Within RPBE, carbon at the [1-10] tilt Σ11 (113) symmetric coincidence-site-lattice grain boundary in FCC Au (one solute atom per 0.71 nm²) (remark: only its sign in r2SCAN was checked against measurements) is found to have a ΔW_sep per solute atom (Rice-Wang), as-cleaved solute site, negative for embrittlement of -0.56 eV.

Within DFT-PBEsol, Ru substituting for Cu at the coincidence interface of Al-terminated θ-CuAl2(001) with TiN(001) (one solute atom per 0.72 nm², matched at 1:4 surface cells, rotated by 0°, TiN strained by 0.3% and 0.3%) (remark: the same calculation in r2SCAN missed its lab check; an idealized interface, with no sites tried inside the TiN) is found to have a Rice-Wang strengthening energy per solute atom (positive = strengthening, negative = embrittling), solute remaining on the CuAl₂ surface of 0.54 eV.

Co at the coincidence interface of Ir(111) with O-terminated α-quartz SiO2(0001) (one solute atom per 0.83 nm², matched at 13:4 surface cells, rotated by 13.9°, SiO2 strained by -0.4% and -0.4%) was studied in DFT-r2SCAN (remark: this method missed its lab check; an idealized interface, with no sites tried inside the SiO2; the partner has distorted; the fracture surfaces are metastable; the bare oxygen-rich face may have a lower form), where its Rice-Wang strengthening energy per solute atom (positive = strengthening, negative = embrittling), solute remaining on the Ir surface equals 0.96 eV and its ΔW_sep (solute on the Ir fracture surface) equals 0.18 J/m2.

Within RPBE, the Si→B substitution at the coincident-site-lattice interface of C54 TiSi₂(001) and TiN(111) with N termination (one solute atom per 1.38 nm², matched at 7:19 surface cells, rotated by 4.2°, TiN strained by -3.1% and -3.6%, with a the shortest axis and c the longest) (remark: the same calculation in r2SCAN missed its lab check; an idealized interface, with no sites tried inside the TiN; may depend strongly on the coverage; the host has moments that may be an artifact; the conductor would break within itself first; the fracture surfaces are metastable) is found to have a Rice-Wang strengthening energy per solute atom (positive = strengthening, negative = embrittling), solute remaining on the TiSi₂ surface of -0.02 eV.

Within DFT-r2SCAN, Ar at the [1-210](10-12) STGB in hcp Ru (tilt axis [1-210], boundary plane (10-12)) (one solute atom per 0.69 nm²) (remark: only its sign was checked against measurements) is found to have a Rice-Wang change in work of separation per solute atom, solute at its most stable site on either fracture surface (negative if embrittling) of -7.52 eV and a ΔW_sep (solute at its lowest-energy fracture-surface site) of -1.76 J/m2.

Within DFT-PBEsol, the Σ3 (112)[1-10] symmetric tilt CSL boundary in CsCl-type RhAl with Al substituted by Ni (one solute atom per 0.87 nm²) (remark: not checked against measurements) is found to have a Rice-Wang change in work of separation per solute atom, solute at its most stable site on either fracture surface (negative if embrittling) of 0.75 eV.

Cu at the coherent interface of Rh(111) with Ru(0001) (one solute atom per 0.75 nm², matched at 1:1 surface cells, rotated by 0°, Ru strained by -0.6% and -0.6%) was studied in DFT-r2SCAN (remark: this method missed its lab check; an idealized interface, with no sites tried inside the Ru; the host has moments that may be an artifact; the conductor would break within itself first), where its Rice-Wang strengthening energy per solute atom (positive = strengthening, negative = embrittling), solute remaining on the Rh surface equals -0.30 eV and its ΔW_sep (solute on the Rh fracture surface) equals -0.06 J/m2.

Within DFT-r2SCAN, Ar at the Σ11 (332)[1-10] symmetric tilt grain boundary in bcc Mo (one solute atom per 0.93 nm²) (remark: only its sign was checked against measurements) is found to have a Rice-Wang change in work of separation per solute atom, solute at its most stable site on either fracture surface (negative if embrittling) of -6.49 eV and a ΔW_sep (solute at its lowest-energy fracture-surface site) of -1.12 J/m2.

Ag segregant at the Ti-terminated Ru(0001)/TiN(111) coincidence interface (one solute atom per 1.01 nm², matched at 16:13 surface cells, rotated by 13.9°, TiN strained by 0.3% and 0.3%) was studied in DFT-r2SCAN (remark: this method missed its lab check; an idealized interface, with no sites tried inside the TiN; the conductor would break within itself first), where its Rice-Wang strengthening energy per solute atom (positive = strengthening, negative = embrittling), solute remaining on the TiN surface equals -1.43 eV and its segregation-induced change in W_sep per unit area (solute staying on the TiN fracture surface) equals -0.23 J/m2.

Sn segregant at the N-terminated Mo(110)/TiN(111) coincidence interface (one solute atom per 0.98 nm², matched at 14:13 surface cells, rotated by 0.8°, TiN strained by 0.2% and -2.7%) was studied in RPBE (remark: the same calculation in r2SCAN missed its lab check; an idealized interface, with no sites tried inside the TiN; the fracture surfaces are metastable), where its Rice-Wang strengthening energy per solute atom (positive = strengthening, negative = embrittling), solute remaining on the Mo surface equals -2.34 eV.

Within DFT-PBEsol, the P-for-Mo substitution at the coincidence interface of Si-terminated 3C-SiC(111) on tetragonal MoSi₂(110) (one solute atom per 0.71 nm², matched at 4:9 surface cells, rotated by 0.1°, SiC strained by -2% and -2.3%) (remark: the same calculation in r2SCAN missed its lab check; an idealized interface, with no sites tried inside the SiC; includes a transfer of charge that parted faces wouldn't have) is found to have a Rice-Wang strengthening energy per solute atom (positive = strengthening, negative = embrittling), solute remaining on the SiC surface of -3.33 eV.

Within DFT-PBEsol, Nb segregant at the Ta-terminated Rh(111)/WC-type TaN(0001) coincidence interface (one solute atom per 1.00 nm², matched at 16:13 surface cells, rotated by 13.9°, TaN strained by 1.5% and 1.5%) (remark: the same calculation in r2SCAN missed its lab check; an idealized interface, with no sites tried inside the TaN; the conductor would break within itself first) is found to have a Rice-Wang strengthening energy per solute atom (positive = strengthening, negative = embrittling), solute remaining on the TaN surface of 2.80 eV.

Al at the Ir(111)/Ti(0001) coincidence interface (one solute atom per 1.02 nm², matched at 16:13 surface cells, rotated by 13.9°, Ti strained by 2.7% and 2.7%) was studied in DFT-r2SCAN (remark: this method missed its lab check; an idealized interface, with no sites tried inside the Ti; the interface's composition is only metastable; a lower structure may exist; the conductor would break within itself first), where its Rice-Wang strengthening energy per solute atom (positive = strengthening, negative = embrittling), solute remaining on the Ti surface equals 1.77 eV and its ΔW_sep (solute on the Ti fracture surface) equals 0.28 J/m2.

Ru substituting for Sc at the coincidence interface of Al₃Sc(111) with N-terminated WC-type TaN(0001) (one solute atom per 0.87 nm², matched at 1:4 surface cells, rotated by 0°, TaN strained by -1.6% and -1.6%) was studied in DFT-r2SCAN (remark: this method missed its lab check; an idealized interface, with no sites tried inside the TaN; the conductor would break within itself first; the fracture surfaces are metastable), where its Rice-Wang strengthening energy per solute atom (positive = strengthening, negative = embrittling), solute remaining on the Al₃Sc surface equals -0.79 eV and its segregation-induced change in W_sep per unit area (solute staying on the Al₃Sc fracture surface) equals -0.15 J/m2.

Within RPBE, Cl substituting for Si at the coincidence interface of tetragonal MoSi2(110) with N-terminated wurtzite AlN(000-1) (one solute atom per 0.71 nm², matched at 4:9 surface cells, rotated by 0.1°, AlN strained by -2.8% and -3.1%) (remark: the same calculation in r2SCAN missed its lab check; an idealized interface, with no sites tried inside the AlN; the conductor would break within itself first; the fracture surfaces are metastable; includes a transfer of charge that parted faces wouldn't have) is found to have a Rice-Wang strengthening energy per solute atom (positive = strengthening, negative = embrittling), solute remaining on the AlN surface of -1.55 eV.

Within DFT-PBEsol, Mn substituted for Si at the Σ3 (112)[1-10] STGB in cubic fluorite-type CoSi₂ (one solute atom per 1.04 nm²) (remark: not checked against measurements; the fracture surfaces are metastable) is found to have a Rice-Wang change in work of separation per solute atom, solute at its most stable site on either fracture surface (negative if embrittling) of -0.90 eV.

Ca at the coincidence interface of Cu(111) with N-terminated TiN(111) (one solute atom per 0.66 nm², matched at 4:3 surface cells, rotated by 30°, TiN strained by -2.4% and -2.4%) was studied in DFT-r2SCAN (remark: this method missed its lab check; an idealized interface, with no sites tried inside the TiN; may depend strongly on the coverage; the two sides sheared, so it depends on the coverage), where its Rice-Wang strengthening energy per solute atom (positive = strengthening, negative = embrittling), solute remaining on the Cu surface equals -0.48 eV and its ΔW_sep (solute on the Cu fracture surface) equals -0.12 J/m2.

Within DFT-PBEsol, Sb at the Cu(111)/Ru(0001) coincidence interface (one solute atom per 0.72 nm², matched at 13:12 surface cells, rotated by 16.1°, Ru strained by -2.7% and -2.7%) (remark: the same calculation in r2SCAN missed its lab check; an idealized interface, with no sites tried inside the Ru; the conductor would break within itself first) is found to have a Rice-Wang strengthening energy per solute atom (positive = strengthening, negative = embrittling), solute remaining on the Cu surface of -1.32 eV.

Ni at the coincidence interface of Rh(111) with N-terminated TiN(111) (one solute atom per 1.00 nm², matched at 16:13 surface cells, rotated by 13.9°, TiN strained by -0.4% and -0.4%) was studied in RPBE (remark: the same calculation in r2SCAN missed its lab check; an idealized interface, with no sites tried inside the TiN), where its Rice-Wang strengthening energy per solute atom (positive = strengthening, negative = embrittling), solute remaining on the Rh surface equals 0.26 eV.

S at the coincidence interface between Ru(0001) and bcc Ta(110) (one solute atom per 0.76 nm², matched at 6:5 surface cells, rotated by 19.5°, Ta strained by 0.2% and -1.8%) was studied in DFT-r2SCAN (remark: this method missed its lab check; an idealized interface, with no sites tried inside the Ta; the conductor would break within itself first), where its Rice-Wang strengthening energy per solute atom (positive = strengthening, negative = embrittling), solute remaining on the Ta surface equals -3.99 eV and its ΔW_sep (solute on the Ta fracture surface) equals -0.84 J/m2.

Within RPBE, Pd at the Σ17 (410)[001] symmetric tilt grain boundary in fcc Cu (one solute atom per 0.79 nm²) (remark: only its sign in r2SCAN was checked against measurements) is found to have a Rice-Wang change in work of separation per solute atom, solute at its most stable site on either fracture surface (negative if embrittling) of 0.29 eV.

N at the coincidence interface between Rh(111) and bcc Ta(110) (one solute atom per 0.75 nm², matched at 6:5 surface cells, rotated by 19.5°, Ta strained by -0.4% and -2.4%) was studied in DFT-r2SCAN (remark: this method missed its lab check; an idealized interface, with no sites tried inside the Ta; the host has moments that may be an artifact; the conductor would break within itself first), where its Rice-Wang strengthening energy per solute atom (positive = strengthening, negative = embrittling), solute remaining on the Rh surface equals 1.54 eV and its ΔW_sep (solute on the Rh fracture surface) equals 0.33 J/m2.

Ru at the coincidence interface between Ir(111) and bcc Ta(110) (one solute atom per 0.77 nm², matched at 6:5 surface cells, rotated by 19.5°, Ta strained by 0.8% and -1.3%) was studied in DFT-r2SCAN (remark: this method missed its lab check; an idealized interface, with no sites tried inside the Ta; the conductor would break within itself first), where its Rice-Wang strengthening energy per solute atom (positive = strengthening, negative = embrittling), solute remaining on the Ta surface equals -0.13 eV and its ΔW_sep (solute on the Ta fracture surface) equals -0.03 J/m2.

Within DFT-r2SCAN, interstitial F at the coincidence interface of Al3Sc(111) with Si-terminated 3C-SiC(111) (one solute atom per 1.16 nm², matched at 4:13 surface cells, rotated by 13.9°, SiC strained by 4.1% and 4.1%) (remark: this method missed its lab check; an idealized interface, with no sites tried inside the SiC; the conductor would break within itself first) is found to have a Rice-Wang strengthening energy per solute atom (positive = strengthening, negative = embrittling), solute remaining on the Al₃Sc surface of -1.47 eV and a segregation-induced change in W_sep per unit area (solute staying on the Al₃Sc fracture surface) of -0.20 J/m2.